DFT results

With HSE06, we obtain for a (110)-oriented GeO$_4$Sr$_2$ surface (space group P2$_1$/m) (7.9 Å film) a theoretical band gap of 3.87 eV.
With LDA, we obtain for a (11$\bar{2}$0)-oriented CMo$_2$Si surface (space group P$\bar{6}$m2) (8.9 Å film) a work function of 4.50 eV.
Calculations on the (100) surface of AlB2PAs2 (space group Imm2) (8.8 Å film) with HLE17 yield a theoretical lowest direct band-gap energy E$_{dir}$ of 1.373 eV.
Calculations on a (100)-oriented Pd$_3$Se$_2$ surface (space group Cmcm) (3.6 Å film) with r2SCAN+SOC yield a D(E) averaged from about 0.2 eV below to about 0.2 eV above E$_F$ of 0.401 states/eV per atom.
With HSE06, we obtain for a (110)-oriented Hf$_2$RuZn surface (space group P4/mmm) (9.1 Å film) a work function of 4.30 eV.
With LDA, we obtain for the (100) surface of Zr4TiIn3 (space group I4/mmm) (4.3 Å film) a D(E) averaged from about 0.2 eV below to about 0.2 eV above E$_F$ of 1.347 states/eV per atom.
Calculations on a (001)-oriented Fe$_5$GeNi$_6$ surface (space group Immm) (15.7 Å film) with r²SCAN yield a work function of 4.62 eV.
With GGA-PBEsol, we obtain for Gd$_2$S$_5$Sn (space group Pbam) a largest single-site spin moment (m$_{max}$) of 6.920 μ_B.
With PET-MAD-S 1.6 (machine-learned potential), we obtain for MoTa$_4$V (space group P4/mmm) (remark: without LO-TO splitting) a highest phonon wavenumber at q = 0 (without LO–TO splitting) of 225 cm^-1.
Calculations on an atomically thin sheet of AsSe$_2$ (space group C2/m) (2 layers) with rVV10 yield a reciprocal of the direction-averaged inverse hole effective mass of 0.198 mₑ.
With r²SCAN, we obtain for a (110)-oriented film of Ag$_2$AlTi (about 8 Å thick, with W for the outermost Ti) (remark: doubtful) a D(E) averaged from about 0.2 eV below to about 0.2 eV above E$_F$ of 0.806 states/eV per atom.
Calculations on a bismuth-on-sulfur substitution (Bi$_{\mathrm{S}}$) in KLiS (space group P6$_3$/mmc) (1 in 8) with r²SCAN yield a total magnetization of the cell of 1 μ_B and a largest single-site spin moment (m$_{max}$) of 0.334 μ_B.
Calculations on a (010)-oriented InTi$_5$ surface (space group Amm2) (5.9 Å film) with GGA-PBEsol (remark: doubtful: the cells may differ in a second way, such as a distortion that only some of them made, so their differences needn't come from the stated change) yield a surface energy of 1.65 J/m2.
Calculations on Hf$_2$N$_4$TiZr (space group R$\bar{3}$m) with r2SCAN+rVV10 yield a theoretical band gap of 0.00 eV.
With r2SCAN+SOC, we obtain for a neutral aluminum antisite on the antimony site (Al$_{\mathrm{Sb}}$) (next to 3 Al and 1 In) in Al$_4$As$_5$In$_3$Sb$_2$ (space group Cm) (42-atom cell, from the pure elements) (remark: doubtful: it includes the strain energy of another functional's geometry) a defect formation energy of 2.49 eV.
Calculations on a neutral sulfur vacancy (V$_{\mathrm{S}}$) in La$_3$STe$_2$ (space group P$\bar{3}$m1) (24-atom cell, from the pure elements) with PET-OMat-S (machine-learned potential) yield a defect formation energy of 4.74 eV.
Calculations on NbPtS4 (space group P2/m) with HSE06+D3(BJ) yield a theoretical band gap of 0.00 eV.
With GGA-PBEsol, we obtain for Ti substituting for Ge in ZnGeO3 (space group Pnma) (12.5% Ti) a theoretical largest energy gap near the Fermi level of 2.291 eV and a theoretical energy separation between the highest filled and lowest empty states of 2.291 eV.
With GGA-PBEsol, we obtain for a neutral palladium vacancy (V$_{\mathrm{Pd}}$) (12-fold site) in Pd$_2$Sn (space group P$\bar{6}$2m) (27-atom cell, Sn-rich) a defect formation energy of 0.18 eV.
With r²SCAN, we obtain for a (110)-oriented FeRuSnZr surface (space group F$\bar{4}$3m) (8.9 Å film) a surface energy of 1.70 J/m2.
Calculations on Ge$_2$O$_8$SnTi (space group Immm) with GGA-PBEsol yield a reciprocal of the direction-averaged inverse hole effective mass of 1.535 mₑ and a ΔH$_{mix}$ relative to SnGeO$_4$ (Cmmm) and TiGeO$_4$ (Cmmm) of 17.66 meV/atom.
With r²SCAN, we obtain for double perovskite Ba2ScTaO6 (space group Fm-3m) an average volume per atom of 14.0 Å³ per atom.
Calculations on a cobalt-on-rhodium substitution (Co$_{\mathrm{Rh}}$) (site 1 of 2) in B$_4$Ca$_2$NiRh$_4$ (space group Fmmm) (1 in 12) with GGA-PBEsol (remark: doubtful: the average over energy may be far from the value at the Fermi level itself, and can even change the other way) yield a D(E) averaged from about 0.4 eV below to about 0.4 eV above E$_F$ of 0.218 states/eV per atom.
With GGA-PBEsol, we obtain for a (110)-oriented AlMnPt$_2$ surface (space group P4/mmm) (4.0 Å film) (remark: not the ground state) a theoretical band gap of 0.00 eV.
Calculations on a silicon-on-carbon substitution (Si$_{\mathrm{C}}$) (next to 3 Nb and 2 Ta) in ordered Ta$_{0.5}$Nb$_{0.5}$C (space group P$\bar{6}$m2) (1 in 16) with vdW-DF-cx (remark: doubtful) yield a D(E) averaged from about 0.4 eV below to about 0.4 eV above E$_F$ of 0.391 states/eV per atom.
With optPBE-vdW, we obtain for Cd substituting for Tl in RbTlIn2I4 (space group P2/m) (1 in 4) a theoretical largest energy gap near the Fermi level of 1.036 eV and a theoretical energy separation between the highest filled and lowest empty states of 0.000 eV.
Calculations on RbCuMnTe2 (space group F222) with HSEsol yield a largest single-site spin moment (m$_{max}$) of 4.443 μ_B.
With GGA-PBEsol, we obtain for a neutral tin vacancy (V$_{\mathrm{Sn}}$) (site 1 of 3) in ordered Sn$_{0.1875}$Ge$_{0.8125}$ (space group Cm) (48-atom cell, Sn-rich) a defect formation energy of -0.14 eV.
With rVV10, we obtain for a silicon-on-phosphorus substitution (Si$_{\mathrm{P}}$) in alpha-CuH$_4$O$_4$P$_2$ (25% Si) a total magnetization of the cell of 0.998 μ_B and a largest single-site spin moment (m$_{max}$) of 0.617 μ_B.
Calculations on a (010)-oriented GaI$_5$Na$_4$ surface (space group C2/m) (9.1 Å film) with HSE06 yield a theoretical lowest direct band-gap energy E$_{dir}$ of 3.787 eV.
With r2SCAN+SOC, we obtain for a platinum-on-gold substitution (Pt$_{\mathrm{Au}}$) (site 2 of 3) in Au$_6$Si (space group P4/mmm) (1 in 24) a substitution energy of 0.28 eV.
Calculations on fluorite-type PtSn$_2$ with HSE12s+SOC yield a D(E) averaged from about 0.2 eV below to about 0.2 eV above E$_F$ of 0.290 states/eV per atom and an average Fermi velocity of 9.463 10⁵ m/s.